First-principles data

Within PBEsol on HSE06+D3(BJ) geometries, an O dangling bond (backed by one Hf) (charge +1; 0.3 Å into the amorphous HfO2 from the interface; nearest its centre are O at 0.0 Å, Se at 1.7 Å and Hf at 2.1 Å) in a stack of a-HfO2/1L-WSe2 heterostructure (remark: atoms' shifts narrowly missed their lab check; one small model of the interface; includes a wider rearrangement of the stack; atoms move off their sites) is found to have a defect-induced initial-state Se 3d core-level shift for one atom 3.4 Å from the defect center of 0.27 eV, a defect-induced initial-state Se 3d core-level shift for one atom 3.5 Å from the defect center of 0.27 eV, a defect-induced initial-state Se 3d core-level shift for one atom 3.7 Å from the defect center of 0.28 eV, a defect-induced initial-state W 4f core-level shift for one atom 3.7 Å from the defect center of 0.28 eV, a defect-induced initial-state O 1s core-level shift for one atom 3.7 Å from the defect center of 0.01 eV and a defect-induced initial-state W 4f core-level shift for one atom 3.9 Å from the defect center of 0.34 eV.